Computed values

compound, case, functional, remark, vacuum level at the polarization's positive face minus that at its negative face [eV]
a free-standing (101) film of 10 cation layers cut from polar orthorhombic (Pca21) Hf0.5Zr0.5O2, "polar axis c, Hf and Zr in alternate planes, bare", r²SCAN+rVV10, not checked against measurements; it may have no barrier to the lower form; only metastable, -2.77
"slab model of the orthorhombic Pca21 HfO₂ (111) surface (free-standing, 3 cation layers)", "P ∥ c, 4 × (O → 2 F) per face, 45 Å² cell", r²SCAN on r²SCAN+rVV10 geometries, not checked against measurements; it may have no barrier to the lower form; only metastable, -0.65